Calculated properties

## Ti2Ni2AlP (R3m)
r2SCANh results
calculated VBM–CBM gap: 0.88 eV